Calculated properties

Task: estimate the DFT (PBE) result for Nb3V3SnGe (space group Pmm2).
Answer: a-axis lattice constant 5.091 Å, length of lattice vector b 5.135 Å, c 4.997 Å, ρ 7.917 g/cm3, mean distance to the closest neighbouring atom 2.529 Å and minimum first-shell distance around Sn 2.828 Å

Task: estimate the rev-vdW-DF2 result for ReMo₂NbS₈ (space group P3m1) ((0001) plane strained biaxially by +1.5%).
Answer: volume 19 Å^3/atom

Q: What does MACE-MPA-0 (machine-learned potential) give for VLiO₂ (space group I4₁/amd) (+2.4% uniaxial strain parallel to [110])?
A: The volume is 10 Å^3/atom.

Task: estimate the rev-vdW-DF2 result for CoPdNi2Si8 (space group Cm) (+1.6% biaxial strain in the (001) plane, other dimensions held).
Answer: theoretical bandgap energy 0.0 eV

Task: estimate the r2SCAN meta-GGA result for AlGaNAs (space group Pmm2) (+0.75% uniaxial strain parallel to [100]).
Answer: maximum distance from As to its first-shell neighbors 2.378 Å and avg. transverse strain εT -0.234 %

Q: What does MACE-MPA-0 (machine-learned potential) give for InGa2N2Sb (space group Imm2) (+1% biaxial strain in the (001) plane)?
A: The volume is 18 Å^3/atom.

Task: estimate the r2SCAN meta-GGA result for Ca3Hf3Cd2C2 (space group P-4m2) (+3% biaxial strain in the (001) plane).
Answer: volume 22 Å^3/atom

Task: estimate the DFT (PBEsol) result for HgFeAl4S8 (space group F-43m).
Answer: volume 18 Å^3/atom

Task: estimate the rev-vdW-DF2 result for ordered W₀.₂₅Mo₀.₇₅Se₁.₅Te₀.₅ (space group P3m1) (+1% uniaxial strain parallel to [11̄00]).
Answer: volume 22 Å^3/atom

When InAs (sphalerite, F-43m) is measured, the band gap is 0.36 eV (at Γ).
Task: estimate the DFT (PBEsol) result for indium arsenide (space group P6₃/mmc).
Answer: theoretical bandgap energy 0.0 eV

Q: What does DFT-LDA give for CdY₂Se₄ (space group Fd3̄m) (fixed Y₂ZnSe₄ cell)?
A: The theoretical smallest direct gap is 0.261 eV.

Q: What does DFT (PBEsol) give for MoLa₂N₂O₂ (space group P6̄m2) (at 1.5 GPa)?
A: The volume is 15 Å^3/atom.

Q: What does DFT (PBE) give for SnZnTi₄C₂ (space group P6̄m2)?
A: The volume is 15 Å^3/atom.

Task: estimate the DFT-LDA result for Mo₂Ti₂C₃Si (space group P6₃/mmc) ((0001) plane strained biaxially by -2.4%).
Answer: density of states N(E) averaged over approximately EF ± 0.4 eV 0.458 states/eV per atom

Task: estimate the PBE+D3(BJ) result for HgCaH₃F (space group Amm2) (remark: without LO-TO splitting).
Answer: highest Γ-point phonon frequency 1400 cm⁻¹

Task: estimate the r2SCAN meta-GGA result for NbRuP₂ (space group P3m1) (at 6 GPa).
Answer: density of states N(E) averaged over approximately EF ± 0.2 eV 0.806 states/eV per atom and average vF 3.681 10⁵ m/s